When an In atom (bonded to 6 O; 3.85 Å from the defect) at an O vacancy holding two H (charge 0; as two H on metals; the missing O was bonded to 1 In, 1 Ga and 1 Zn; nearest metals Ga at 1.8 Å, Zn at 1.9 Å, In at 2.2 Å, Ga at 3.2 Å and Ga at 3.5 Å) in non-crystalline In–Ga–Zn oxide with [In]:[Ga]:[Zn] = 3:2:1 is calculated with r²SCAN (remark: not checked against measurements; a learned potential made the glass; with the core hole its sign may differ), the In 1s binding energy shift in the initial-state approximation, relative to the In mean in the pristine film is 0.15 eV and the ΔE_B(In 1s, initial state) with respect to the same site in the defect-free cell is -0.14 eV.
When an In atom (bonded to 5 O; 3.45 Å from the defect) at an O vacancy holding one H (charge +1; as H on metal; the missing O was bonded to 1 In and 2 Ga; nearest metals Ga at 1.9 Å, Ga at 1.9 Å, In at 2.4 Å, In at 3.4 Å and Ga at 3.5 Å) in amorphous In-Ga oxide (In:Ga = 1:1) is calculated with r²SCAN (remark: not checked against measurements; a learned potential made the glass; without the cell's charged background, about 0.2 eV higher per unit of positive charge; with the core hole its sign may differ), the In 1s binding energy shift in the initial-state approximation, relative to the In mean in the pristine film is -0.19 eV and the ΔE_B(In 1s, initial state) with respect to the same site in the defect-free cell is 0.03 eV.
When an In atom (bonded to 5 O; 2.42 Å from the defect) at an O vacancy (charge +2; the missing O was bonded to 3 In and 1 Zn; nearest metals Zn at 1.3 Å, In at 2.3 Å, In at 2.4 Å, In at 2.9 Å and Zn at 3.2 Å) in amorphous In-Zn-O with In:Zn = 5:1 is calculated with r²SCAN (remark: not checked against measurements; a learned potential made the glass; includes a lasting rearrangement of the glass; without the cell's charged background, about 0.2 eV higher per unit of positive charge; with the core hole its sign may differ), the In 1s binding energy shift in the initial-state approximation, relative to the In mean in the pristine film is 0.49 eV and the ΔE_B(In 1s, initial state) with respect to the same site in the defect-free cell is -0.01 eV.
When an In atom (bonded to 7 O; to 6 O without the defect; 2.87 Å from the defect) at interstitial H (charge -1; as a hydroxyl; nearest metals In at 2.5 Å, In at 2.7 Å, In at 2.9 Å, In at 2.9 Å and In at 3.1 Å) in amorphous-phase In2O3 is calculated with r²SCAN (remark: not checked against measurements; a learned potential made the glass; the structure isn't a minimum in HSE06; it may ionize in a larger cell; metals trap two of the electrons, and in HSE06 such forms are almost never as stable as charge +1; without the cell's charged background, about 0.2 eV higher per unit of positive charge; with the core hole its sign may differ), the In 1s binding energy shift in the initial-state approximation, relative to the In mean in the pristine film is 0.01 eV and the ΔE_B(In 1s, initial state) with respect to the same site in the defect-free cell is -0.08 eV.
We ran r²SCAN on an In atom (bonded to 6 O; 3.52 Å from the defect) at interstitial H (charge -1; as H on metal; nearest metals In at 1.8 Å, In at 1.9 Å, In at 3.0 Å, In at 3.1 Å and In at 3.1 Å) in amorphous In-Ga-O with In:Ga = 3:1 (remark: not checked against measurements; a learned potential made the glass; usually not the lowest form at this charge; without the cell's charged background, about 0.2 eV higher per unit of positive charge; with the core hole its sign may differ) and found that its In 1s binding energy shift in the initial-state approximation, relative to the In mean in the pristine film is -0.69 eV and its ΔE_B(In 1s, initial state) with respect to the same site in the defect-free cell is 0.00 eV.
We ran r²SCAN on an In atom (bonded to 5 O; 3.77 Å from the defect) at an O vacancy (charge 0; the missing O was bonded to 3 In; nearest metals In at 1.7 Å, In at 2.1 Å, In at 3.4 Å, In at 3.6 Å and In at 3.8 Å) in amorphous In-Zn-O with In:Zn = 2:1 (remark: not checked against measurements; a learned potential made the glass; it may ionize in a larger cell; with the core hole its sign may differ) and found that its In 1s binding energy shift in the initial-state approximation, relative to the In mean in the pristine film is 0.09 eV and its ΔE_B(In 1s, initial state) with respect to the same site in the defect-free cell is -0.09 eV.
We ran r²SCAN on an In atom (with a share of the trapped electrons; neighbours O at 2.11, 2.14, 2.26 and 2.27 Å; nearest metal In at 3.11 Å; 1.75 Å from the defect) at an O vacancy with one H 3.1 Å away (charge -1; as H on metal; the missing O was bonded to 4 In; the metals nearest to the vacant site are In at 1.7 Å, In at 1.9 Å, In at 2.2 Å, In at 3.1 Å and In at 3.7 Å) in non-crystalline In–Ga–Zn oxide with [In]:[Ga]:[Zn] = 10:1:1 (remark: not checked against measurements; a learned potential made the glass; it may ionize in a larger cell; metals trap two of the electrons, and in HSE06 such forms are almost never as stable as charge +1; without the cell's charged background, about 0.2 eV higher per unit of positive charge; with the core hole its sign may differ) and found that its In 1s binding energy shift in the initial-state approximation, relative to the In mean in the pristine film is 0.04 eV and its ΔE_B(In 1s, initial state) with respect to the same site in the defect-free cell is 0.22 eV.
When an In atom (bonded to 6 O; 3.89 Å from the defect) at an O vacancy (charge 0; the missing O was bonded to 2 In, 1 Ga and 1 Zn; nearest metals Zn at 1.7 Å, Ga at 1.7 Å, In at 2.4 Å, In at 2.4 Å and Ga at 3.3 Å) in non-crystalline In–Ga–Zn oxide with [In]:[Ga]:[Zn] = 4:1:1 is calculated with r²SCAN (remark: not checked against measurements; a learned potential made the glass; with the core hole its sign may differ), the In 1s binding energy shift in the initial-state approximation, relative to the In mean in the pristine film is -0.18 eV and the ΔE_B(In 1s, initial state) with respect to the same site in the defect-free cell is -0.02 eV.
We ran r²SCAN on an In atom (neighbours O at 2.09, 2.12, 2.17 and 2.19 Å; H at 1.80 Å; nearest metal In at 3.29 Å; 1.8 Å from the defect) at an O vacancy holding one H (charge -1; as H on metal; the missing O was bonded to 3 In and 1 Zn; nearest metals In at 2.0 Å, Zn at 2.4 Å, In at 2.4 Å, In at 2.5 Å and Zn at 2.9 Å) in non-crystalline In–Ga–Zn oxide with [In]:[Ga]:[Zn] = 2:1:3 (remark: not checked against measurements; a learned potential made the glass; metals trap two of the electrons, and in HSE06 such forms are almost never as stable as charge +1; includes a lasting rearrangement of the glass; without the cell's charged background, about 0.2 eV higher per unit of positive charge; with the core hole its sign may differ) and found that its In 1s binding energy shift in the initial-state approximation, relative to the In mean in the pristine film is 0.54 eV and its ΔE_B(In 1s, initial state) with respect to the same site in the defect-free cell is 0.30 eV.
When an In atom (neighbours O at 2.07, 2.08, 2.10, 2.13 and 2.23 Å; nearest metal Zn at 3.05 Å; 2.74 Å from the defect) at interstitial H (charge +1; as a hydroxyl; nearest metals In at 2.6 Å, Ga at 2.7 Å, In at 2.7 Å, In at 2.9 Å and In at 3.0 Å) in non-crystalline In–Ga–Zn oxide with [In]:[Ga]:[Zn] = 3:1:1 is calculated with r²SCAN (remark: not checked against measurements; a learned potential made the glass; without the cell's charged background, about 0.2 eV higher per unit of positive charge; with the core hole its sign may differ), the In 1s binding energy shift in the initial-state approximation, relative to the In mean in the pristine film is 0.45 eV and the ΔE_B(In 1s, initial state) with respect to the same site in the defect-free cell is 0.54 eV.
When an In atom (neighbours O at 2.11, 2.17, 2.23, 2.26, 2.38 and 2.61 Å; H at 1.86 Å; nearest metal Ga at 3.00 Å; 1.86 Å from the defect) at an O vacancy with one H 2.6 Å away (charge -1; as H on metal; the missing O was bonded to 2 In and 1 Ga; the metals nearest to the vacant site are In at 1.4 Å, In at 1.9 Å, Ga at 2.2 Å, In at 3.4 Å and In at 3.4 Å) in amorphous In-Ga-O with In:Ga = 2:1 is calculated with r²SCAN (remark: not checked against measurements; a learned potential made the glass; metals trap two of the electrons, and in HSE06 such forms are almost never as stable as charge +1; without the cell's charged background, about 0.2 eV higher per unit of positive charge; with the core hole its sign may differ), the In 1s binding energy shift in the initial-state approximation, relative to the In mean in the pristine film is -0.24 eV and the ΔE_B(In 1s, initial state) with respect to the same site in the defect-free cell is 0.05 eV.
When an In atom (with a share of the trapped electrons; neighbours O at 2.05, 2.19 and 2.27 Å; nearest metal In at 2.91 Å; 1.8 Å from the defect) at an O vacancy with one H 2.5 Å away (charge -1; as H on metal; the missing O was bonded to 2 In, 1 Ga and 1 Zn; the metals nearest to the vacant site are In at 1.8 Å, In at 1.9 Å, Ga at 2.3 Å, Zn at 2.5 Å and Zn at 3.7 Å) in amorphous In-Ga-Zn oxide (In:Ga:Zn = 1:3:2) is calculated with r²SCAN (remark: not checked against measurements; a learned potential made the glass; metals trap two of the electrons, and in HSE06 such forms are almost never as stable as charge +1; without the cell's charged background, about 0.2 eV higher per unit of positive charge; with the core hole its sign may differ), the In 1s binding energy shift in the initial-state approximation, relative to the In mean in the pristine film is 0.15 eV and the ΔE_B(In 1s, initial state) with respect to the same site in the defect-free cell is -0.10 eV.
When an In atom (bonded to 5 O; 2.42 Å from the defect) at an O vacancy with one H 3.9 Å away (charge -1; as H on metal; the missing O was bonded to 1 In and 3 Zn; the metals nearest to the vacant site are In at 1.7 Å, Zn at 1.8 Å, In at 2.4 Å, In at 2.5 Å and Zn at 3.2 Å) in amorphous In-Zn-O with In:Zn = 1:2 is calculated with r²SCAN (remark: not checked against measurements; a learned potential made the glass; it may ionize in a larger cell; metals trap two of the electrons, and in HSE06 such forms are almost never as stable as charge +1; includes a lasting rearrangement of the glass; without the cell's charged background, about 0.2 eV higher per unit of positive charge; with the core hole its sign may differ), the In 1s binding energy shift in the initial-state approximation, relative to the In mean in the pristine film is 0.10 eV and the ΔE_B(In 1s, initial state) with respect to the same site in the defect-free cell is 0.16 eV.